With AM05, we obtain for GeSi2N4 (Pm) (-3% uniaxial strain along [001]) a conduction-band effective mass of 0.41 m_0. With PBEsol, we obtain for Al3NiRu (I4mm, No. 107) (at 7.5 gigapascals) a mean density of states in a window of roughly ±0.2 eV centred on E_F of 0.315 states/eV per atom. With PBE, we obtain for Fe2Mn2Ni (Fmm2, No. 42) a DOS at the Fermi level of 1.197 states/eV per atom, a spin polarization near the Fermi level of 16.73 % and a largest local spin magnetic moment μ_spin of 2.526 μ_B. Calculations on Mg3Pb3S5Se (P3m1, No. 156) with PBEsol yield a hole effective mass (harmonic mean over directions) of 0.304 m_0. With PBE, we obtain for thiospinel CoNi2S4 (Fd-3m) (+2% biaxial strain in the (100) plane) a V/N of 15 A^3/atom. With PBE, we obtain for MnO2 (P42nm) (-3% biaxial strain in the (001) plane, other dimensions held) a computed bandgap energy of 0.4 eV. As measured, unstrained MnO2 (β) has a band gap of 0.26 eV (thermal gap from intrinsic conduction, intrinsic conductivity vs temperature). Calculations on MoN4TaW2 (P-3m1, No. 164) (-2.4% (0001) biaxial strain, out-of-plane dimension fixed) with PBEsol yield a mean density of states in a window of roughly ±0.2 eV centred on E_F of 0.392 states/eV per atom, a strain energy of 34.59 meV/atom and a mean in-plane stress (negative in compression) of -23.91 GPa. With PET-OMat-S (machine-learned potential), we obtain for lithium bismuthide (Li3Bi) (P63/mmc, No. 194) a V/N of 21 A^3/atom. Calculations on Au3Cu5Sb8 (P-3m1, No. 164) ((0001) biaxial strain, ε = -1%) with r²SCAN yield a strain perpendicular to the (0001) plane of 1.027 %. With PBE, we obtain for BiCuO3Sr (Cmcm, No. 63) a conduction-band effective mass of 0.44 m_0. Calculations on Ba5Bi3 (P63/mcm, No. 193) (uniaxial [1-100] strain of +1%) with PET-OMat-S (machine-learned potential) yield a V/N of 47 A^3/atom. With PBEsol, we obtain for a free-standing 2D crystal of indium(III) bromide (InBr3) an IP of 7.3 eV.